Simulation summary

Compound; Symmetry; System; Functional; Minimum over k of Ec(k) − Ev(k) in r2SCAN-based G0W0 [eV]; Minimum direct gap minus fundamental gap from G0W0 on top of r2SCAN [eV]
Ba3Bi6CaMg5; P31m, no. 157; start: r²SCAN; G₀W₀@r2SCAN; 1.42; 0.00
AuCl6CsGe2; Pa-3, no. 205; start: r²SCAN; G₀W₀@r2SCAN; 5.38; 0.00